Computed values

r²SCAN run on intermetallic Sr2Zn3In4Sn (P-4m2) finished: permittivity at 633 nm (ε1) = -2.8, permittivity at 633 nm (ε2) = 26
r²SCAN run on TiV3C (titanium vanadium carbide) (Pnma) finished: permittivity at 633 nm (ε1) = 2.4, permittivity at 633 nm (ε2) = 25
r²SCAN run on SrCu2As2 (I4/mmm) finished: permittivity at 633 nm (ε1) = -0.94, permittivity at 633 nm (ε2) = 8.5
r²SCAN run on intermetallic Mg5ZnSn4 (P4/mmm) finished: permittivity at 633 nm (ε1) = -20, permittivity at 633 nm (ε2) = 9.9
r²SCAN run on intermetallic Sr2Au7Zn (P-4m2) finished: permittivity at 633 nm (ε1) = -9.6, permittivity at 633 nm (ε2) = 9.3
r²SCAN run on Ti3TaC (titanium tantalum carbide) (C2/m) finished: permittivity at 633 nm (ε1) = 1.7, permittivity at 633 nm (ε2) = 19
r²SCAN run on intermetallic Zn3Ga2Al3 (Cmcm) finished: permittivity at 633 nm (ε1) = -35, permittivity at 633 nm (ε2) = 38
r²SCAN run on intermetallic Y2Cu3AgGa4 (P-4m2) finished: permittivity at 633 nm (ε1) = -9.9, permittivity at 633 nm (ε2) = 11